DFT results

r2SCAN gives Mo substituting for Nb in Nb2Ni (I4/mcm) (1 in 16) a density of states within about 0.4 eV of the Fermi level of 0.990 states/eV per atom.
HSE06 predicts that Cd substituting for Ca in CaHfNi2 (P4/mmm) (25% Cd) has a density of states within about 0.4 eV of the Fermi level of 0.422 states/eV per atom.
r2SCAN predicts that Cd substituting for Ag (next to 8 Ag, 2 Al and 2 In) in Ag6InAl (P4/mmm) (1 in 24) has a density of states within about 0.4 eV of the Fermi level of 0.277 states/eV per atom.
HSE06 predicts that P substituting for S (P_{S}) (4-fold site) in hexagonal CuS (5.56% P) has a density of states within about 0.4 eV of the Fermi level of 0.227 states/eV per atom.
BEEF-vdW gives Cu substituting for Ru (Cu_{Ru}) (next to 1 Hf and 7 Sc) in HfRu₃Sc₂ (P3̄m1, trigonal) (1 in 18) a density of states within about 0.4 eV of the Fermi level of 0.558 states/eV per atom.
r2SCAN+rVV10 predicts that Zn substituting for Al (Zn_{Al}) in L21 AlCo₂Fe (1 in 8) has a density of states within about 0.4 eV of the Fermi level of 0.453 states/eV per atom, a spin polarisation near the Fermi level of -18.46 %, a net spin moment of the cell of 40.27 μB and a largest spin moment on one atom of 2.933 μB.
BEEF-vdW predicts that the neutral S vacancy (Vac_{S}) (4-fold site) in PdS₈V₄ (I4̄m2, tetragonal) (26-atom cell) has a density of states within about 0.4 eV of the Fermi level of 0.664 states/eV per atom, a spin polarisation near the Fermi level of 13.95 %, a net spin moment of the cell of 9.791 μB and a largest spin moment on one atom of 1.366 μB.
r2SCAN gives Ta substituting for Pt (site 1 of 2) in Pt3Al (I4/mcm) (1 in 24) a density of states within about 0.4 eV of the Fermi level of 0.441 states/eV per atom.
r2SCAN+SOC predicts that a neutral H interstitial (Hᵢ) in InNTi₂ (R3m, rhombohedral) (28-atom cell) has a density of states within about 0.4 eV of the Fermi level of 0.478 states/eV per atom.
PBEsol gives Lu substituting for Y (Lu_{Y}) (next to 1 As, 2 P and 3 Te) in AsP₃Te₄Y₈ (R3̄m, rhombohedral) (1 in 16) a density of states within about 0.4 eV of the Fermi level of 0.347 states/eV per atom.
HSE06 gives HgIr₂Mo (P4/mmm, tetragonal) a density of states within about 0.4 eV of the Fermi level of 0.451 states/eV per atom, a shear modulus (Hill average) of 108.2 GPa, a Young's modulus (Hill average) of 282.0 GPa, an elastic constant C11 of 468.5 GPa, an elastic constant C12 of 130.6 GPa and an elastic constant C13 of 154.5 GPa.
r2SCAN predicts that the neutral Mo vacancy (V_{Mo}) in Cr₄HfMo (F4̄3m, cubic) (24-atom cell) has a density of states within about 0.4 eV of the Fermi level of 0.852 states/eV per atom.
HSE06 predicts that Sn substituting for In (Sn_{In}) (site 2 of 3) in Cu₆In₆La (C2/m, monoclinic) (1 in 12) has a density of states within about 0.4 eV of the Fermi level of 0.235 states/eV per atom.
HISS predicts that Pd substituting for Ir (Pd_{Ir}) in Al₃Ir (P6₃/mmc, hexagonal) (5.56% Pd) has a density of states within about 0.4 eV of the Fermi level of 0.161 states/eV per atom.
vdW-DF3-opt1 predicts that Sr6AgIn (C2/m) has a density of states within about 0.4 eV of the Fermi level of 1.002 states/eV per atom.
BEEF-vdW gives Hf15TiIr8 (R-3m) a density of states within about 0.4 eV of the Fermi level of 0.906 states/eV per atom.
r2SCAN+rVV10 predicts that a neutral Ru-on-W antisite defect (Ru_{W}) in O₅RuW (Pmma, orthorhombic) (28-atom cell) has a density of states within about 0.4 eV of the Fermi level of 0.365 states/eV per atom.
BEEF-vdW predicts that Ge₃La₃Se₅Y₅ (Cm, monoclinic) has a density of states within about 0.4 eV of the Fermi level of 0.315 states/eV per atom.
PBEsol predicts that N substituting for C (next to 2 Cr, 3 Ta and 1 Ti) in Ti2CrTa3C6 (P-1) (1 in 12) has a density of states within about 0.4 eV of the Fermi level of 0.357 states/eV per atom, a spin polarisation near the Fermi level of 4.44 %, a net spin moment of the cell of 3.174 μB and a largest spin moment on one atom of 1.501 μB.
LDA predicts that Ca₂Rh₃Zn (R3̄m, rhombohedral) has a density of states within about 0.4 eV of the Fermi level of 0.904 states/eV per atom.
LDA gives a neutral Ti-on-Mo antisite defect (Ti_{Mo}) (site 1 of 5) in Mo₅N₄Ti₂V (Pmm2, orthorhombic) (24-atom cell) a density of states within about 0.4 eV of the Fermi level of 0.559 states/eV per atom.
HSE06 gives BaCa₃Pd (Pm3̄m, cubic) a density of states within about 0.4 eV of the Fermi level of 0.735 states/eV per atom.
r2SCAN gives Y substituting for La (Y_{La}) in Al₄Au₃GaLa₂ (C222, orthorhombic) (1 in 6) a density of states within about 0.4 eV of the Fermi level of 0.407 states/eV per atom.
PBEsol predicts that a neutral Cu-on-Sc antisite defect (Cu_{Sc}) in CoCuInSc (F4̄3m, cubic) (32-atom cell) (remark: doubtful) has a density of states within about 0.4 eV of the Fermi level of 0.708 states/eV per atom, a spin polarisation near the Fermi level of -4.91 %, a net spin moment of the cell of 0.796 μB and a largest spin moment on one atom of 0.748 μB.